Simulation summary

Task: estimate the r2SCAN result for BiGaO3 (Pcca).
Answer: density 7.80 g/cc, energy above the convex hull of competing phases 16 meV per atom and cohesive energy per atom 4.41 eV per atom

Task: estimate the r2SCAN+rVV10 result for Ac3Cu3Sb4 (I-43d).
Answer: density 8.76 g/cc, energy above the convex hull of competing phases 10 meV per atom and cohesive energy per atom 4.42 eV per atom

Task: estimate the PBE result for BaInIO6 (No. 149).
Answer: density 5.26 g/cc, energy above the convex hull of competing phases -26 meV per atom and cohesive energy per atom 4.04 eV per atom

Task: estimate the r2SCAN result for Li2Ge2Se5 (No. 36).
Answer: density 4.02 g/cc, energy above the convex hull of competing phases 10 meV per atom and cohesive energy per atom 3.32 eV per atom